Simulation summary

According to HSE, FeMnB₈ [P2/m] has an E_f of 0.01 eV/atom.

According to rMS-RPBEl, In₃Rh₂Sc₃(101̄0) surface [P6̄2m] (19.2 Å thin film) (remark: doubtful) has a DOS within ~0.2 eV of E_F of 0.587 states/eV per atom.

According to OFR2, Ga2AlInAs2Sb2 [C2/m] (remark: doubtful: it includes the strain energy of another functional's geometry) has an energy of mixing ΔE_mix (reference states: GaAlAsSb and GaInAsSb, both in space group P2/m) of -2.573 meV per atom.

At the r²SCAN level, ordered CaS₀.₈Se₀.₂(100) surface [C2/m] (11.6 Å thin film) shows an electron affinity of 2.48 eV.